Simulation summary

Compound	Symmetry	System	Functional	Remark	Result
Pb₄SSe₂Te	C2/m, monoclinic	(001) in-plane biaxial strain of -0.75%	rev-vdW-DF2	doubtful: the gap is so narrow that the bands may be inverted	hole mass (harmonic mean over directions) 0.113 m_e
Be₄CdSe₅	P3m1, trigonal	-	DFT-r2SCAN	-	hole mass (harmonic mean over directions) 0.578 m_e
rhombohedral aluminum carbide	-	shear strain of +2.25% between the [0001] and [11-20] directions	DFT (LDA)	-	hole mass (harmonic mean over directions) 0.766 m_e; energy relative to the unstrained cell 1.939 meV/atom; shear stress 2.447 GPa
rubidium lead trichloride	R-3c, rhombohedral	-	DFT-PBEsol	-	hole mass (harmonic mean over directions) 0.293 m_e
Cs2AgBiCl6 double perovskite	Fm-3m	-2.25% biaxial strain in the (001) plane	SCAN+rVV10	-	hole mass (harmonic mean over directions) 0.400 m_e
InGa₄P₂As₃	Imm2, orthorhombic	-	DFT-r2SCAN	-	hole mass (harmonic mean over directions) 0.328 m_e
AgBi₂S₃F	P2₁/m, monoclinic	-	PBEsol+D3	doubtful	hole mass (harmonic mean over directions) 0.501 m_e
TiSn₃S₈	P3m1, trigonal	-	MVS	-	hole mass (harmonic mean over directions) 1.538 m_e
In2SeS	P-6m2	+2% biaxial strain in the (0001) plane, other dimensions held	r²SCAN+D3(BJ)	-	hole mass (harmonic mean over directions) 0.247 m_e; energy relative to the unstrained cell 6.600 meV/atom; mean in-plane stress, positive in tension 1.847 GPa
Mg₂CdZnTe₄	Pm, monoclinic	-	GLLB-SC	-	hole mass (harmonic mean over directions) 0.313 m_e
Ba2CN2H2	P-3m1	-	DFT-PBEsol	doubtful: two programs disagree under PBEsol	hole mass (harmonic mean over directions) 1.260 m_e
C₆H₂B₂Cl₂Se₄	P-1, triclinic	ε_biax = -3% in the (001) plane, all other strains zero	HSE06+D3(BJ)	doubtful	hole mass (harmonic mean over directions) 2.147 m_e
CsRbSn₂O₃	R-3m, rhombohedral	shear strain of +3.6% between the [1-100] and [0001] directions	r²SCAN-L	-	hole mass (harmonic mean over directions) 0.278 m_e; energy relative to the unstrained cell 1.715 meV/atom; shear stress 0.551 GPa
Lu₂TaNbN₄O₂	Pm, monoclinic	-	DFT-HSE06	doubtful	hole mass (harmonic mean over directions) 1.314 m_e
Pb₄Hg₂SeTe₅	Cm, monoclinic	-	DFT-PBEsol	doubtful: the gap is so narrow that the bands may be inverted	hole mass (harmonic mean over directions) 0.290 m_e
C₁₆H₂₂N₂O₄S	P1, triclinic	-	optB88-vdW	-	hole mass (harmonic mean over directions) 2.310 m_e
alpha-lithium iodate	-	[0001] axis strained uniaxially by +1%	DFT (LDA)	-	hole mass (harmonic mean over directions) 5.938 m_e; energy relative to the unstrained cell 0.235 meV/atom; uniaxial stress, positive in tension 0.642 GPa
InAl5Sb6	Pm	+1% biaxial strain in the (001) plane, other dimensions held	DFT (LDA)	-	hole mass (harmonic mean over directions) 0.144 m_e
MgB4	Pnma	-	SCAN+rVV10	-	hole mass (harmonic mean over directions) 0.262 m_e
ScSbSe₃	P2₁/m, monoclinic	-	r²SCAN+D3(BJ)	-	hole mass (harmonic mean over directions) 0.579 m_e
β-KrF2	P42/mnm	at 3 GPa	rev-vdW-DF2	-	hole mass (harmonic mean over directions) 1.735 m_e
CaN₆	Fddd, orthorhombic	(100) in-plane biaxial strain of -1.2%	SCAN	doubtful	hole mass (harmonic mean over directions) 4.050 m_e
C₄H₃N₃	Pc, monoclinic	[001] axis strained uniaxially by +1.5%	DFT (LDA)	-	hole mass (harmonic mean over directions) 4.615 m_e; energy relative to the unstrained cell 0.511 meV/atom; uniaxial stress, positive in tension 1.114 GPa
magnesium chloride	-	two-dimensional crystal, +1% equibiaxial in-plane strain	WC	-	hole mass (harmonic mean over directions) 1.003 m_e; energy relative to the unstrained cell 1.143 meV/atom; mean in-plane stress, positive in tension 0.457 N/m
CdBH₅	C2/c, monoclinic	ε_biax = -1.5% in the (001) plane, all other strains zero	DFT-r2SCAN	-	hole mass (harmonic mean over directions) 0.895 m_e
Na2ZnF4	I4/mmm	-	DFT-PBEsol	-	hole mass (harmonic mean over directions) 1.188 m_e
Hf₃ZrO₈	I-42m, tetragonal	(001) in-plane biaxial strain of -1%	DFT-r2SCAN	doubtful	hole mass (harmonic mean over directions) 1.329 m_e
C3H3BrN2O3	P21/m	-	r²SCAN+D3(BJ)	doubtful	hole mass (harmonic mean over directions) 2.816 m_e
Be₂CuInTe₄	I-42m, tetragonal	-	MS2	-	hole mass (harmonic mean over directions) 0.266 m_e
Zn₄P₆N₁₂S	I-43m, cubic	[111] axis strained uniaxially by -3%	DFT-PBEsol	doubtful	hole mass (harmonic mean over directions) 1.873 m_e
Cs₂RbIrO₆	Fm-3m, cubic	-	TASK	doubtful	hole mass (harmonic mean over directions) 7.247 m_e
AuNa₂AsS₄	Pmn2₁, orthorhombic	lattice parameters set to AgNa₂AsS₄ values	TASK	-	hole mass (harmonic mean over directions) 1.232 m_e